DFT results

crystal	symmetry	theory	formation energy per atom [eV/atom]
Mn2Rh3O7(OH)	P21/m, #11	r2SCAN	-1.3